Compound & Case & Method & Remark & Result \\
\hline
Si–O bond cleavage by aqueous HF$_2$⁻ in the low-k organosilicate cluster model Si(CH$_3$)$_3$-OH & 1 M etchant, +3 explicit H2O, direct reaction, no adduct formed & ωB97M-V/C-PCM//B3LYP-D4 & this method missed its lab check & Gibbs energy barrier at 25 °C (largest rise from the reactants or any minimum reached first) 94.8 kJ/mol; log10 of the Eyring rate per bond in s⁻¹ (25 °C, 1 mol/L of etchant) -3.8 \\
InGaZnO$_4$ with an amorphous structure & Zn atom (bonded to 4 O; 2.84 Å from the defect) at interstitial H (charge -1; as H on metal; nearest metals In at 1.8 Å, Zn at 2.0 Å, In at 2.2 Å, In at 2.7 Å and Zn at 2.8 Å) & r²SCAN & not checked against measurements; a learned potential made the glass; usually not the lowest form at this charge; without the cell's charged background, about 0.2 eV higher per unit of positive charge; with the core hole its sign may differ & initial-state Zn 1s binding-energy shift (relative to its element's mean in the defect-free film) -0.10 eV; initial-state Zn 1s binding-energy shift (relative to the same atom without the defect) -0.11 eV \\
gas-phase reaction Si(NMe2)2(OH)2 → Si(NMe2)(OH)2 + NMe2 & - & ωB97M-V//PBE0-D3(BJ) & not checked against measurements & bond dissociation enthalpy at 298 K 425.1 kJ/mol; Gibbs energy of reaction at 298 K and 1 bar 367 kJ/mol; Gibbs energy of reaction at 500 K and 1 bar 327 kJ/mol; Gibbs energy of reaction at 700 K and 1 bar 287 kJ/mol \\
gas-phase ion-pair formation e⁻ + HCl → Cl⁻ + H⁺ + e⁻ & - & r2SCAN-D4//ωB97X-D3(BJ) & not checked against measurements & thermochemical threshold energy at 0 K 14.39 eV \\